Calculated properties

We ran PBEsol on PbMgSeTe (#156) (constrained to the PbCdSeTe lattice) and found that its average electron effective mass is 0.40 m₀.

We ran PBE+D3(BJ) on PtS2 (#164) (+1% [1-100] uniaxial strain) and found that its elastic strain energy is 0.931 meV/atom and its σ (uniaxial, tension positive) is 1.764 GPa.

When Ag2NiSn (#225) is calculated with PBEsol, the density ρ is 10.05 g/cm³, the ⟨d_NN⟩ is 2.763 Å, the unit cell dimension a is 6.381 Å and the average Ag-site bond length (8 nearest neighbors) is 2.763 Å.

When Ti2SiGeO8 (#44) is calculated with SevenNet-0+D3(BJ) (machine-learned potential), the Hill-averaged shear modulus G_H is 115.1 GPa, the aggregate Young's modulus Y (VRH) is 297.3 GPa, the ν_VRH is 0.291, the longitudinal acoustic velocity (polycrystalline average) is 9.141 km/s, the aggregate shear-wave velocity V_S is 4.960 km/s and the Debye temperature from elastic wave velocities is 775.4 K.